{"formula": "IrCu4Zn5", "sg": "P4/mmm", "xc": "r2SCAN", "small-sphere absorption in water over the 400–700 nm range [μm²/μm³]": 25, "small-sphere absorption in water over the 700–1350 nm range [μm²/μm³]": 2.6}
{"formula": "Na2Tl", "sg": "C2221", "xc": "r2SCAN", "ωp [eV]": 1.03, "Fermi velocity vF (rms) [×10⁵ m/s]": 3.18, "ρλ [×10⁻¹⁶ Ω m²]": 163, "lowest free-carrier plasma energy [eV]": 0.92, "largest intraband plasma frequency [eV]": 1.15, "electrical resistivity times electron mean free path (ρ·λ) for transport along the best axis [×10⁻¹⁶ Ω m²]": 146}